Relaxed structures from a DFT study of a free-standing 0.45 nm diameter [110] nanowire of OsAl (Pm-3m); 5 atoms per repeat

They can include metastable forms, forms that only their symmetry keeps from distorting, and reference structures, such as a clean host or a free molecule. Many lattices were held, and may come from another functional.

A wire (3 Al and 2 Os atoms), relaxed in PBEsol:
5
Lattice="4.2392 0 0 0 15 0 0 -7.5 12.9904" pbc="T F F"
Al 0.025 2.216 5.286
Al 2.132 5.77 5.926
Os 0.014 4.386 6.315
Os 2.134 3.3 6.62
Al 0.021 3.079 8.328

A wire (3 Al and 2 Os atoms), relaxed in r2SCAN:
5
Lattice="4.2392 0 0 0 15 0 0 -7.5 12.9904" pbc="T F F"
Al 0 2.198 5.276
Al 2.12 5.731 5.878
Os 0 4.355 6.307
Os 2.12 3.303 6.635
Al 0 3.163 8.38

A wire (3 Al and 2 Os atoms, net moment 1 μB), relaxed in r2SCAN:
5
Lattice="4.2392 0 0 0 15 0 0 -7.5 12.9904" pbc="T F F"
Al 0 2.214 5.226
Al 2.12 5.697 5.89
Os 0 4.336 6.312
Os 2.12 3.297 6.637
Al 0 3.205 8.411
